Compound, Case, Method, Remark, Result
reaction SiHCl* → SiCl* + H* on Si-terminated ZrSi2(021) (axes c < a < b), -, rev-vdW-DF2, "the barrier may be too low, as DFT didn't follow the whole path", Si-H distance in the transition state (breaking bond) 1.81 Å; magnitude of the transition state's imaginary frequency (rigid slab) 143 cm-1; net Bader charge on the adsorbate in the transition state -0.52 e; zero-point correction to the forward barrier -0.09 eV
amorphous indium gallium zinc oxide with an atomic ratio of In:Ga:Zn = 1:4:1, "Ga atom (neighbours O at 1.83, 1.88, 1.89 and 2.00 Å; nearest metal Ga at 2.93 Å; 2.23 Å from the defect) at an O vacancy (charge +1; the missing O was bonded to 1 In and 2 Ga; nearest metals Ga at 1.7 Å, Ga at 2.2 Å, In at 2.5 Å, Ga at 3.1 Å and Ga at 3.4 Å)", DFT-r2SCAN, a learned potential made the glass; this form is never the stable one in HSE06, net s spin on the atom (in its PAW sphere) 0.005 electrons; net p spin on the atom (in its PAW sphere) 0.010 electrons; net d spin on the atom (in its PAW sphere) 0.004 electrons
"e + CuBr → Cu+ + Br- + e (ion-pair production, gas phase)", -, PBE0-D3(BJ)//ωB97X-D3(BJ), not checked against measurements, thermochemical threshold energy at 0 K 7.93 eV
"lone Zr adatom on a suspended h-BN sheet, one layer thick, with a tetravacancy of one N and its three neighbours, its 6 edge atoms replaced by O", at its adsorption site, r2SCAN+rVV10, -, Bader charge of Zr 0.73 e; Hirshfeld moment of Zr 2.21 μB; net spin moment 2 μB; shortest Zr-O distance 2.53 Å; shortest Zr-B distance 2.96 Å